First-principles data

a-Si3N4 with an areal density of 4.3 per nm² for NH2 and 4.3 per nm² for NH, reaction [C6H4N3]* + Mo(CO)6 → [C6H4N3]Mo(CO)5* + CO at a full inhibitor layer of benzotriazole (bound by benzotriazole + NH2* → C6H4N3* + NH3; 3.4 per nm²), less one molecule per cell,, 1.16 nm² periodic slab model by rev-vdW-DF2//r2SCAN+rVV10 (remark: not checked against measurements; its edge-sharing tetrahedra may be unusually reactive; one patch of a glass that a learned potential made; the separated products may be too high; the slab has a lower form) => reaction energy (from the separated reactants to the separated products) 0.69 eV
loss of one H atom from adsorbed CH2C(CH)N to the Mo(111) surface, leaving CHC(CH)N* and H* by rev-vdW-DF2 (remark: not checked against measurements) => reaction energy (each species adsorbed separately) -0.22 eV
a-Ta2O5 slab with 4.7 surface OH per nm², reaction aniline → NHPh* + H* (by N-H scission), 1.27 nm² periodic slab model by rev-vdW-DF2//r2SCAN+rVV10 (remark: not checked against measurements; one patch of a glass that a learned potential made; the slab has a lower form) => reaction energy (from the separated reactants to the adsorbed products) -0.40 eV
the reaction Ta((CH3)3CNH)N* → TaN* + (CH3)3CNH* on N-terminated ε-TaN(10-11) by rev-vdW-DF2 (remark: this method puts whole depositions too far uphill) => reaction energy (each species adsorbed separately) -0.01 eV